DFT results

Compound; Space group; Functional; Result
orthorhombic Cr-Mn-Ru compound CrMnRu2; Amm2, #38; r²SCAN; "nearest-neighbour bond length d(Cr–Mn) 2.41 angstrom; nearest-neighbour bond length d(Mn–Ru) 2.48 angstrom; nearest-neighbour bond length d(Cr–Ru) 2.49 angstrom"
tetragonal Co-Ni compound CoNi8; I4/mmm, #139; r²SCAN; "Ni–Ni nearest-neighbor distance 2.43 angstrom; nearest-neighbour bond length d(Co–Ni) 2.45 angstrom"
rhombohedral Sr-Ni compound SrNi3; R-3m, #166; r²SCAN; "Ni–Ni nearest-neighbor distance 2.35 angstrom; nearest-neighbour bond length d(Sr–Ni) 2.83 angstrom"
orthorhombic francium copper gallium fluoride (FrCuGaF6); Imma, #74; r²SCAN; "nearest-neighbour bond length d(Ga–F) 1.87 angstrom; nearest-neighbour bond length d(Cu–F) 1.89 angstrom; nearest-neighbour bond length d(Fr–F) 3.12 angstrom"
tetragonal NbHfSi2As2; P4mm, #99; r²SCAN; "Si–Si nearest-neighbor distance 2.50 angstrom; nearest-neighbour bond length d(Nb–Si) 2.69 angstrom; nearest-neighbour bond length d(Nb–As) 2.71 angstrom; nearest-neighbour bond length d(Hf–As) 2.72 angstrom"
LaMg16Al12; I-43m; r²SCAN; "Al–Al nearest-neighbor distance 2.73 angstrom; nearest-neighbour bond length d(Mg–Al) 2.83 angstrom; Mg–Mg nearest-neighbor distance 3.00 angstrom; nearest-neighbour bond length d(La–Al) 3.25 angstrom"
BaScBi3; Pbcm; r2SCAN+rVV10; "nearest-neighbour bond length d(Sc–Bi) 3.01 angstrom; Bi–Bi nearest-neighbor distance 3.14 angstrom; nearest-neighbour bond length d(Ba–Bi) 3.50 angstrom"
tetragonal Ti-V-Ir compound Ti2VIr; P4/mmm, #123; r²SCAN; "nearest-neighbour bond length d(Ti–Ir) 2.69 angstrom; nearest-neighbour bond length d(Ti–V) 2.69 angstrom"
TiNb3V; P21/m; r²SCAN; "nearest-neighbour bond length d(Nb–V) 2.74 angstrom; nearest-neighbour bond length d(Ti–V) 2.76 angstrom; Nb–Nb nearest-neighbor distance 2.78 angstrom"
orthorhombic Hf-Ag-In compound HfAgIn; Cmcm, #63; r²SCAN; "nearest-neighbour bond length d(Ag–In) 2.91 angstrom; nearest-neighbour bond length d(Hf–Ag) 2.95 angstrom"
NpHTeI; R3m; r2SCAN+rVV10; "nearest-neighbour bond length d(Np–H) 2.30 angstrom; nearest-neighbour bond length d(Np–Te) 3.09 angstrom; nearest-neighbour bond length d(H–I) 3.13 angstrom"
Ba4Pd3In; Pmm2; r²SCAN; "nearest-neighbour bond length d(Pd–In) 2.78 angstrom; Pd–Pd nearest-neighbor distance 2.90 angstrom; nearest-neighbour bond length d(Ba–Pd) 3.22 angstrom"
cubic Ca-In-Sn compound Ca2InSn; Fm-3m, #225; r²SCAN; "nearest-neighbour bond length d(Ca–In) 3.33 angstrom; nearest-neighbour bond length d(Ca–Sn) 3.33 angstrom"
triclinic Ca2(BO3)(OH)·H2O; P1, #1; r²SCAN; "nearest-neighbour bond length d(H–O) 0.96 angstrom; nearest-neighbour bond length d(B–O) 1.37 angstrom; nearest-neighbour bond length d(Ca–O) 2.25 angstrom"
monoclinic lithium strontium bromide (Li2SrBr4); C2/m, #12; r2SCAN+rVV10; "nearest-neighbour bond length d(Li–Br) 2.47 angstrom; nearest-neighbour bond length d(Sr–Br) 3.02 angstrom"
monoclinic YP5O14 (yttrium ultraphosphate); C2/c, #15; r²SCAN; "nearest-neighbour bond length d(P–O) 1.46 angstrom; nearest-neighbour bond length d(Y–O) 2.28 angstrom"
La4Zn; I4/mmm; r²SCAN; "nearest-neighbour bond length d(La–Zn) 3.23 angstrom; La–La nearest-neighbor distance 3.54 angstrom"
tetragonal molybdenum chromium germanide (MoCr5Ge2); P-4m2, #115; r²SCAN; "Cr–Cr nearest-neighbor distance 2.28 angstrom; nearest-neighbour bond length d(Mo–Cr) 2.34 angstrom; nearest-neighbour bond length d(Cr–Ge) 2.56 angstrom"
tetragonal Mg-Fe-Rh compound MgFeRh14; P4/mmm, #123; r²SCAN; "Rh–Rh nearest-neighbor distance 2.66 angstrom; nearest-neighbour bond length d(Fe–Rh) 2.69 angstrom; nearest-neighbour bond length d(Mg–Rh) 2.69 angstrom"
tetragonal Er-Ga compound ErGa6; P4/nbm, #125; r²SCAN; "Ga–Ga nearest-neighbor distance 2.42 angstrom; nearest-neighbour bond length d(Er–Ga) 3.02 angstrom"
rhombohedral Y-Cu-Ag compound YCu9Ag2; R-3m, #166; r²SCAN; "Cu–Cu nearest-neighbor distance 2.42 angstrom; nearest-neighbour bond length d(Cu–Ag) 2.83 angstrom; nearest-neighbour bond length d(Y–Cu) 2.86 angstrom"
Ba8AuBi5; I-4; r2SCAN+rVV10; "nearest-neighbour bond length d(Ba–Bi) 3.48 angstrom; nearest-neighbour bond length d(Ba–Au) 3.57 angstrom"
trigonal rubidium zinc nickel fluoride (Rb3Zn2NiF9); P-3m1, #164; r2SCAN+U; "nearest-neighbour bond length d(Ni–F) 2.04 angstrom; nearest-neighbour bond length d(Zn–F) 2.05 angstrom; nearest-neighbour bond length d(Rb–F) 2.89 angstrom"
orthorhombic Ba2P2O7 (dibarium diphosphate); Amm2, #38; r²SCAN; "nearest-neighbour bond length d(P–O) 1.51 angstrom; nearest-neighbour bond length d(Ba–O) 2.69 angstrom"
tetragonal Ti-Cu-Sn compound TiCuSn4; P4/mcc, #124; r²SCAN; "Cu–Cu nearest-neighbor distance 2.76 angstrom; Ti–Ti nearest-neighbor distance 2.76 angstrom; nearest-neighbour bond length d(Cu–Sn) 2.88 angstrom"
tetragonal Mg-Mn-Sn compound MgMn4Sn6; I-42m, #121; r²SCAN; "Mn–Mn nearest-neighbor distance 2.58 angstrom; nearest-neighbour bond length d(Mn–Sn) 2.61 angstrom; nearest-neighbour bond length d(Mg–Sn) 3.23 angstrom"
cubic magnesium cobalt oxide (Mg2CoO4); Fd-3m, #227; r2SCAN+U; "nearest-neighbour bond length d(Co–O) 1.82 angstrom; nearest-neighbour bond length d(Mg–O) 2.07 angstrom"
monoclinic calcium manganese vanadium oxide (Ca2MnVO7); Cm, #8; r2SCAN+U; "nearest-neighbour bond length d(Mn–O) 1.66 angstrom; nearest-neighbour bond length d(V–O) 1.69 angstrom; nearest-neighbour bond length d(Ca–O) 2.33 angstrom"
MgPdAuZn; F-43m; r²SCAN; "nearest-neighbour bond length d(Mg–Au) 2.72 angstrom; nearest-neighbour bond length d(Mg–Pd) 2.72 angstrom; nearest-neighbour bond length d(Pd–Zn) 2.72 angstrom"
orthorhombic calcium copper nickel nitride (Ca2CuNiN2); Pmmm, #47; r²SCAN; "nearest-neighbour bond length d(Ni–N) 1.76 angstrom; nearest-neighbour bond length d(Cu–N) 1.84 angstrom; nearest-neighbour bond length d(Ca–N) 2.45 angstrom"
monoclinic Ag-Au-In-Ga compound AgAu3InGa; P2_1/m, #11; r²SCAN; "nearest-neighbour bond length d(Au–Ga) 2.62 angstrom; nearest-neighbour bond length d(Au–In) 2.82 angstrom; nearest-neighbour bond length d(Ag–Ga) 2.83 angstrom"
BaNd2PtO5; P4/mbm; r²SCAN; "nearest-neighbour bond length d(Pt–O) 2.01 angstrom; nearest-neighbour bond length d(Nd–O) 2.32 angstrom; nearest-neighbour bond length d(Ba–O) 2.97 angstrom"